{"compound": "ordered CdSe₀.₂Te₀.₈", "space_group": "I4̄", "method": "PBEsol", "atomic volume [Å³ per atom]": 33}
{"compound": "AuInSeTe", "space_group": "R3m", "system": "+1.6% uniaxial strain along [0001]", "method": "rVV10", "mean density of states in a window of roughly ±0.2 eV centred on EF [states/eV per atom]": 0.247, "mean Fermi speed [10⁵ m/s]": 4.326}
{"compound": "FeCoO₂", "space_group": "P3̄m1", "method": "PET-OMat-S (machine-learned potential)", "atomic volume [Å³ per atom]": 10}
{"compound": "Sc3InN4", "space_group": "C2/m", "method": "r2SCAN", "atomic volume [Å³ per atom]": 12}
{"compound": "NaLaSn₂O₆", "space_group": "P4/mmm", "system": "12 GPa", "method": "PBE", "atomic volume [Å³ per atom]": 13}
{"compound": "TaNbO₅", "space_group": "I4mm", "system": "4 GPa", "method": "PET-OMat-S (machine-learned potential)", "atomic volume [Å³ per atom]": 19}
{"compound": "CuAl", "space_group": "P-6m2", "method": "PET-OMAD-S (machine-learned potential)", "remark": "without LO-TO splitting", "ω_max(Γ) [cm^-1]": 305}
{"compound": "Cs₂HgGeCl₆", "space_group": "Amm2", "method": "PBEsol", "remark": "without LO-TO splitting", "ω_max(Γ) [cm^-1]": 220}
{"compound": "GaVC₂", "space_group": "P3m1", "system": "+4.5% uniaxial strain parallel to [0001]", "method": "PBEsol", "remark": "doubtful", "mean density of states in a window of roughly ±0.2 eV centred on EF [states/eV per atom]": 0.260, "strain energy [meV per atom]": 4.228}
{"compound": "ordered Sn₀.₂₅Ge₀.₂₅Si₀.₅Se₂", "space_group": "Imm2", "method": "PBEsol", "crystallographic density Dx [g/cm3]": 5.237, "nearest-neighbor distance averaged over all atoms [Å]": 2.446, "lattice parameter a [Å]": 8.644, "cell parameter along the b axis [Å]": 8.650, "c lattice constant [Å]": 7.458, "average distance from the Se site to its 3 nearest neighbors [Å]": 2.555}
{"compound": "SnC₇", "space_group": "P4̄3m", "method": "LAK", "bulk modulus K [GPa]": 264}
{"compound": "TiVGe", "space_group": "Pnma", "method": "PBE", "lattice parameter a [Å]": 6.664, "cell parameter along the b axis [Å]": 3.386, "c lattice constant [Å]": 8.067}